When an O vacancy near the interface of monoclinic HfO2(001) on amorphous SiO2 (2.5 Å into the monoclinic HfO2 from interface 1) is calculated with r2SCAN meta-GGA (remark: one site in one model; the same calculation in HSE06 missed its lab check), the trap level E_t(+2/0) above E_V of monoclinic HfO2 is 2.78 eV and the trap level E_t(0/-1) above E_V of monoclinic HfO2 is 4.26 eV.